According to DFT (r2SCAN), BeCaSi2O6 [C2/c] has a nearest-neighbour bond length d(Si–O) of 1.60 angstrom, a nearest-neighbour bond length d(Be–O) of 1.61 angstrom and a nearest-neighbour bond length d(Ca–O) of 2.27 angstrom.
According to DFT (r2SCAN), Ti2FeNi intermetallic [P4/mmm] has a nearest-neighbour bond length d(Ti–Fe) of 2.59 angstrom and a nearest-neighbour bond length d(Ti–Ni) of 2.59 angstrom.